Mn_4 on bare Si(100)-p(2×2) with tilted (buckled) dimers, putative global minimum, unreacted with the surface / HSE06+D3(BJ)//r2SCAN+rVV10 (remark: the same calculation in r2SCAN+rVV10 missed its lab check; includes a change of depth between the clusters; its magnetic state differs between methods; the flat form isn't level) / E_2 + E_2 − EN (adsorbed clusters, N the total number of atoms) 0.42 eV